Simulation summary

We ran r2SCAN + SOC + Boltzmann transport on hexagonal close-packed Ru and found that its electrical resistivity due to phonon scattering at 373 K, current along a is 9.40 micro-ohm cm, its ρ$_{c}$(373 K), phonon-limited is 7.18 micro-ohm cm and its direction-averaged phonon-limited resistivity at 373 K is 8.52 micro-ohm cm.